{"formula": "AlN(0001)B covered by Ti5Al2C3(0001), coincidence cell 2", "xc": "r²SCAN+rVV10", "shortest interfacial contact distance [Å]": 2.34, "interface dipole [eV]": 1.26}
{"formula": "P-6m2 MoP(10-10) on Fm-3m NaF(100)", "xc": "r²SCAN+rVV10", "remark": "this method failed a lab check: work of separation", "ideal work of separation [J m⁻²]": 0.288}
{"formula": "Pt2B(0001)/cubic ZnS(110)", "xc": "r²SCAN+rVV10 with HSE06 band edges", "remark": "this method failed a lab check: a barrier's change between two metals on one substrate", "n-type barrier height [eV]": 1.58, "p-type barrier height [eV]": 1.82}
{"formula": "Ni3Sn4(100) covered by Ru(10-10)", "xc": "r²SCAN+rVV10", "ideal work of separation [J m⁻²]": 3.75, "shortest interfacial contact distance [Å]": 2.31, "contact potential V_c [eV]": 0.486}
{"formula": "SrF2(111)/Ca2GeO4(101)", "xc": "r²SCAN+rVV10 with HSE06 band edges", "valence band offset ΔE_v (positive if lower in Ca2GeO4) [eV]": -2.68, "conduction band offset ΔE_c (positive if lower in Ca2GeO4) [eV]": 0.942}
{"formula": "NiPt–amorphous HfSiO4 interface", "xc": "r2SCAN meta-GGA", "remark": "a learned potential made the glass", "vacuum WF of the gate electrode with the dielectric removed [eV]": 4.92, "unrelaxed work of adhesion [J m⁻²]": 0.920}
{"formula": "Rb2S3(110) covered by K2O(110), coincidence cell 2", "xc": "r²SCAN+rVV10", "ideal work of separation [J m⁻²]": 0.394, "shortest interfacial contact distance [Å]": 2.63, "interface dipole [eV]": -0.0795}
{"formula": "IrF3(10-11) covered by K2PdCl4(001)", "xc": "r²SCAN+rVV10", "ideal work of separation [J m⁻²]": 0.879, "shortest interfacial contact distance [Å]": 2.24, "interface dipole [eV]": -4.51}
{"formula": "amorphous Y0.8Hf0.2O0.97N0.42 deposited on 4H-SiC", "xc": "r²SCAN with hybrid band edges", "remark": "a learned potential made the glass", "VBO (barrier for holes) [eV]": 0.840}
{"formula": "P4/nmm BiOBr(001) on P42/nmc ZrO2(001)", "xc": "r²SCAN+rVV10 with HSE06 band edges", "valence band offset ΔE_v (positive if lower in ZrO2) [eV]": 0.936, "conduction band offset ΔE_c (positive if lower in ZrO2) [eV]": -1.96}
{"formula": "MnFe5Rh2", "sg": "No. 224", "xc": "r2SCAN meta-GGA", "misfit strain for the best symmetry-preserving match to InP(001) [%]": 0.0, "minimal coincident interface area (MCIA) with InP(001) at 2% tolerance [Å²]": 35, "misfit strain for the best simple symmetry-preserving match to InP(001) [%]": 0.0, "strain ε at the optimal simple lattice match with InP(001) [%]": 0.0}
{"formula": "VN(100)/YPtSb(100)", "xc": "r²SCAN+rVV10 with HSE06 band edges", "remark": "this method failed a lab check: a barrier's change between two metals on one substrate", "n-type barrier height [eV]": 0.764, "p-type barrier height [eV]": -0.122}
{"formula": "junction between Al0.0625Ga0.9375As0.4375Sb0.5625 and In0.4375Al0.0625Ga0.5As0.875Sb0.125, strained to InP (001)", "xc": "HSE06+SOC", "conduction band offset ΔE_c (positive if lower in Al0.0625Ga0.9375As0.4375Sb0.5625) [eV]": -0.479, "valence band offset ΔE_v (positive if lower in In0.4375Al0.0625Ga0.5As0.875Sb0.125) [eV]": 0.287, "theoretical E_g(Al0.0625Ga0.9375As0.4375Sb0.5625) [eV]": 0.777, "theoretical E_g(In0.4375Al0.0625Ga0.5As0.875Sb0.125) [eV]": 0.585}
{"formula": "Fe11Co7Al2", "sg": "No. 115", "xc": "r2SCAN meta-GGA", "misfit strain for the best simple symmetry-preserving match to GaAs(001) [%]": 0.0}
{"formula": "LiTa6C6F2", "sg": "No. 115", "xc": "r2SCAN meta-GGA", "energy released on reaction with solid Cu [eV per Cu atom]": 0.00, "weight gain in the first step of copper uptake [%]": 0.0}
{"formula": "Re20Zn3Al7", "sg": "Cmmm", "xc": "r2SCAN meta-GGA", "theoretical VBM–CBM gap [eV]": 0.00}